* MgPbSnTe4Zn (#10): revTPSS (remark: doubtful: it includes the strain energy of another functional's geometry) formation energy from the elements -0.41 eV atom⁻¹
* Al3GaGe2Rb4Si2 (#44): HSE06 hybrid DFT formation energy from the elements -0.09 eV atom⁻¹
* BaPt3 (#166): r2SCAN meta-GGA formation energy from the elements -0.72 eV atom⁻¹
* PtRu3 (#221): PET-OMAD-S (machine-learned potential) formation energy from the elements 0.09 eV atom⁻¹
* AuH2Li (#166): WC formation energy from the elements -0.25 eV atom⁻¹
* CuSiSr2 (#38): LAK (remark: doubtful: it includes the strain energy of another functional's geometry) formation energy from the elements -0.24 eV atom⁻¹
* LiNi2Sb (#225): HSE06 hybrid DFT formation energy from the elements -0.38 eV atom⁻¹
* Al2As3Ga2Sb (#35): DFT-LDA formation energy from the elements -0.33 eV atom⁻¹
* BaSiTe3 (#12): r2SCAN meta-GGA formation energy from the elements -0.88 eV atom⁻¹
* K2Li4BiAs (Pmm2): PET-MAD-S 1.6 (machine-learned potential) formation energy from the elements -0.65 eV atom⁻¹
* CaNiSi (#129): PET-OMat-S (machine-learned potential) formation energy from the elements -0.56 eV atom⁻¹
* HfN3TiZr (#187): DFT (PBEsol) formation energy from the elements -1.81 eV atom⁻¹
* LaScO3 (Imma): MACE-MPA-0 (machine-learned potential) formation energy from the elements -3.67 eV atom⁻¹
* Cu2PbSSeTe (#4): AM05 (remark: doubtful: it includes the strain energy of another functional's geometry) formation energy from the elements -0.13 eV atom⁻¹
* BrF3Li2Pd (#38): OFR2 formation energy from the elements -1.79 eV atom⁻¹
* AlFe6GaGe4 (#71): DFT (PBEsol) formation energy from the elements -0.23 eV atom⁻¹